Computed values

Q: What does r2SCAN+rVV10 give for one Ar atom in non-crystalline WO3 (at one cell's bottleneck, centred 3.4 Å from the nearest atom of the undisturbed glass, closest contact Ar to O 3.40 Å) (remark: a learned potential made the glass; its cells are open ones, with large voids; one of the path's saddles is unconfirmed, so the barrier may be too low)?
A: The length of the hop over the barrier is 5.9 Å, the largest net move of an atom of the glass in the hop over the barrier is 0.0 Å, the barrier of that single hop from its shallower side (at coarser settings) is 0.03 eV and the barrier of that single hop from its deeper side (at coarser settings) is 0.07 eV.